{"compound": "LaMnAgSi2", "space_group": "I-4m2", "method": "DFT-r2SCAN", "5d orbital population per La atom (occupied states)": 2.3, "mean energy of the filled lanthanum 5d states measured from the Fermi level [eV]": -2.77, "4f orbital population per La atom (occupied states)": 0.2, "mean energy of the filled lanthanum 4f states measured from the Fermi level [eV]": -1.91, "3d orbital population per Mn atom (occupied states)": 5.5, "mean energy of the filled manganese 3d states measured from the Fermi level [eV]": -3.28}